Compound & Symmetry & Method & Remark & Result \\
\hline
IrAmBa$_2$O$_6$ & Fm$\bar{3}$m & r2SCAN & - & ΔE$_f$ -2.48 eV/atom \\
TiCu$_3$Te$_2$S$_2$ & Cmm2 & r2SCAN & - & ε$_1$ at 633 nm 9.2; imaginary part of the dielectric function at 633 nm 0.77 \\
IrRh$_2$Ni$_4$Co & P2/m & r2SCAN & metallic, and in good metals electrons carry most of the heat & bulk/shear modulus ratio 2.01; longitudinal speed of sound 5.80 km s⁻¹; transverse acoustic velocity 3.17 km s⁻¹; Debye-averaged speed of sound 3.54 km s⁻¹; Debye temperature 458 K; theoretical minimum κ$_L$ 1.3 W/(m K) \\
Ga$_2$ZnNiSc$_4$ & R$\bar{3}$m & r2SCAN & - & Bader partial charge averaged over Sc sites 1.45 e; Bader partial charge averaged over Ni sites -1.57 e; Bader partial charge averaged over Zn sites -1.04 e; Bader partial charge averaged over Ga sites -1.60 e \\